Simulation summary

According to r2SCAN+U and HSE06, orthorhombic HoFeO3 has a position of the strongest infrared absorption band of 322 cm-1, a band strength A of the most intense IR absorption of 952 km/mol, an infrared intensity sum of 4913 km/mol and a max. polar LO freq. of 671 cm-1.
At the r2SCAN level, SrHCl [P4/nmm] shows a position of the strongest infrared absorption band of 778 cm-1, a band strength A of the most intense IR absorption of 1873 km/mol, an infrared intensity sum of 2963 km/mol and a max. polar LO freq. of 1075 cm-1.